Simulation summary

Q: What does r2SCAN+rVV10 give for V₃Ca₂O₈ in C2/m?
A: The calculated band gap is 0.4 eV.